With r2SCAN on HSE06 geometries, we obtain for a Ga–Zn defect pair (GaAs–ZnGa) in GaAs (charge 0, spin 1/2, about Cs symmetry, nucleus: As with 4 Ga at 2.45 to 2.46 Å, 4.02 Å from the atom with the most spin, mean of 2 alike) (remark: probably depends on the cell's size; the isotropic part lacks core polarization; in a test radical the isotropic part was over 25% off the all-electron value) a ⁷⁵As isotropic hyperfine coupling constant a_iso of 36.9 MHz and a b(⁷⁵As) (anisotropic hf term, A∥ = a + 2b) of 23.6 MHz.